DFT results

Calculations on ordered Ba0.5Sr0.5Sn [Amm2, orthorhombic] with r²SCAN yield a states at Fermi level with spin-orbit coupling of 0.30 per eV per atom.

Calculations on Mg3Pd2Y [Immm, orthorhombic] with r²SCAN yield a mean Bader charge (Y) of 1.64 e, a mean Bader charge (Mg) of 1.36 e and a mean Bader charge (Pd) of -2.86 e.

With r²SCAN, we obtain for Sr2Pb2SmCu3O8 [P4/mmm] a nearest neighbours (Cu–O) of 1.84 Å, a nearest neighbours (Pb–O) of 2.15 Å, a nearest neighbours (Sm–O) of 2.44 Å and a nearest neighbours (Sr–O) of 2.57 Å.

With r2SCAN+rVV10, we obtain for Cs2Rb2HgSb2 [R-3m] a quadrupole coupling size (Rb) of 4.67 MHz, a highest NQR line (Rb) of 2.33 MHz, a field gradient Vzz (Sb) of 24.8 ×10²¹ V/m², a field gradient's asymmetry (Sb) of 0.00, a quadrupole coupling size (Sb) of 325 MHz and a highest NQR line (Sb) of 97.5 MHz.